Simulation summary

According to PET-MAD-S 1.6 (machine-learned potential), tetragonal ordered Ta0.75Nb0.25Ru (I4/mmm) (remark: without LO-TO splitting) has a top zone-centre optical mode of 212 cm⁻¹.
At the SCAN+rVV10 level, SnCd2S2Se (I4mm) (+0.75% biaxial strain in the (110) plane) shows a D(E) averaged from about 0.2 eV below to about 0.2 eV above EF of 0.120 states/eV per atom.
According to rev-vdW-DF2, monoclinic ordered GeS0.25Se0.75 (Pm) (under uniaxial strain of -1% in the [010] direction) has a harmonic average of the effective mass of holes over crystal directions of 0.406 m_0, an elastic strain energy of 0.368 meV/atom and a uniaxial stress σ (positive in tension) of -0.535 GPa.
According to GGA-PBEsol, tetragonal Ba2ScS4 (I4/mmm) has a calculated electronic band gap of 0.00 eV.